First-principles data

[r2SCAN+rVV10] Zn₂TeSe (P3m1, #156), electron trapped by its own lattice distortion (remark: no self-trapped carrier was found): polaron stabilization energy = 0.00 eV